Computed values

2H-aluminium nitride, pair made of a native N interstitial and a Ge-for-Al substitution, charge +1, spin 1/2, about Cs symmetry, nucleus: Al with 4 N at 1.86 to 1.88 Å, 1.88 Å from the atom with the most spin by DD-PBE0 on HSE06 geometries -> ²⁷Al quadrupolar coupling constant 9.22 MHz, net spin within the atom's Voronoi cell 0.006 electrons